Task: estimate the r2SCAN meta-GGA result for Rh2LiSi2 (P4/mbm, No. 127).
Answer: critical temperature T_c (Coulomb pseudopotential μ* = 0.10) 0.38 K and critical temperature T_c (Coulomb pseudopotential μ* = 0.16) 0.00 K

Task: estimate the r2SCAN meta-GGA result for FeB-type HfSi (Pnma, No. 62).
Answer: critical temperature T_c (Coulomb pseudopotential μ* = 0.10) 0.00 K and critical temperature T_c (Coulomb pseudopotential μ* = 0.16) 0.00 K

Task: estimate the r2SCAN meta-GGA result for Cu3Sc2Y3 (Immm, No. 71).
Answer: critical temperature T_c (Coulomb pseudopotential μ* = 0.10) 1.9 K and critical temperature T_c (Coulomb pseudopotential μ* = 0.16) 0.60 K

Task: estimate the PBEsol + spin-orbit coupling result for CaAu2 (Imma).
Answer: critical temperature T_c (Coulomb pseudopotential μ* = 0.10) 0.00 K and critical temperature T_c (Coulomb pseudopotential μ* = 0.16) 0.00 K

Q: What does r2SCAN meta-GGA give for Cu2TiP2 (P-3m1, No. 164)?
A: The critical temperature T_c (Coulomb pseudopotential μ* = 0.10) is 0.00 K and the critical temperature T_c (Coulomb pseudopotential μ* = 0.16) is 0.00 K.

Task: estimate the DFT (PBEsol) result for Zr3As (P42/n).
Answer: critical temperature T_c (Coulomb pseudopotential μ* = 0.10) 1.7 K and critical temperature T_c (Coulomb pseudopotential μ* = 0.16) 0.44 K

Q: What does r2SCAN meta-GGA give for TiZrN (Pmmn, No. 59)?
A: The critical temperature T_c (Coulomb pseudopotential μ* = 0.10) is 4.9 K and the critical temperature T_c (Coulomb pseudopotential μ* = 0.16) is 2.0 K.

Task: estimate the r2SCAN meta-GGA result for SnInCu (F-43m, No. 216).
Answer: critical temperature T_c (Coulomb pseudopotential μ* = 0.10) 0.55 K and critical temperature T_c (Coulomb pseudopotential μ* = 0.16) 0.00 K